{"compound": "fluorite-type AuGa₂", "method": "PET-MAD-S 1.6 (machine-learned potential)", "isotropic aggregate V_P [km s⁻¹]": 3.383, "v_t (polycrystal) [km s⁻¹]": 1.383, "Debye temperature from elastic constants [K]": 175.2, "lab value": "Debye temperature 192 K (CaF2 type, calorimetric, from 1.4-4.2 K heat capacity, low-temperature calorimetry)"}
{"compound": "O₅TiW", "space_group": "Pm", "method": "PET-OMat-S (machine-learned potential)", "lowest ω_opt(Γ) (< 0 if imaginary) [1/cm]": -362.9}
{"compound": "Ge₃N₈Si₃", "space_group": "R3", "system": "at the lattice parameters of Hf₃Si₃N₈", "method": "DFT (PBE)", "calculated minimum direct energy gap [eV]": 0.551}
{"compound": "La2YTi3O9", "space_group": "P-3m1", "method": "vdW-DF-C09", "remark": "doubtful: it includes the strain energy of another functional's geometry", "formation enthalpy [eV atom⁻¹]": -3.5}